Crystal	Symmetry	Case	Functional	Wavenumber of the lowest-lying optical phonon at the Brillouin zone centre (negative if imaginary) [cm⁻¹]
ordered Si0.5Ge0.25Sn0.25	P3m1, no. 156	-2.25% [1-100] uniaxial strain, lateral dimensions fixed	DFT (PBEsol)	54.82